Simulation summary

| formula | space group | theory | calculated band-gap energy [eV] |
|---|---|---|---|
| Ga2Al2N3As | No. 35 | HSE06 | 0.30 |